First-principles data

crystal  system  method  remark  segregation energy from its most stable site in bulk Cu (negative if bound) [eV]
C diffusing along the Σ11 (332)[1-10] STGB of fcc Cu  -  DFT (r2SCAN)  this method missed its lab check  -0.93
sulfur interfacial diffusion at the coincidence-lattice interface of Cu(111) against N-terminated WC-type TaN(0001)  matched at 4:3 surface cells, rotated by 30°, TaN strained by -0.6% and -0.6%  RPBE  the same calculation in r2SCAN missed its lab check; an idealized interface  -0.12